Simulation summary

compound, case, theory, remark, "Ru 3d5/2 core-level binding energy (CLBE, Fermi-level reference, aligned to one measured peak) [eV]", ΔE_B(Ru 3d5/2) relative to the substrate line [eV]
"Ru(0001), with a quarter layer of O in hcp hollows (2×2)", "surface Ru atom (bonded to 9 Ru, and to O and C of the adsorbate; 1.2 Å below the adsorbate-free surface's top heavy atom; one of 2 alike) beside the adsorbed product of the step Ru(dmbd)(CO)3 → Ru(dmbd)(CO)2* + CO* (dmbd = 2,3-dimethylbutadiene), coverage 0.99 per nm²", PBEsol ΔSCF on r2SCAN+rVV10 geometries, "its lab check passed, but had no case like this; the product may have lower forms", 279.81, -0.18